First-principles data

Task: estimate the r2SCAN result for interstitial O paired with Mg substituting for Ru in hexagonal Ru (space group P63/mmc) (96-site supercell) (remark: not checked against measurements).
Answer: maximum binding energy among the configurations examined (attraction positive) 1.118 eV

Task: estimate the RPBE on rescaled r2SCAN geometries result for the Ta-N pair (Ta on Mo's site and interstitial N) in Mo (space group Im-3m) (108-site supercell) (remark: not checked against measurements).
Answer: maximum binding energy among the configurations examined (attraction positive) 0.233 eV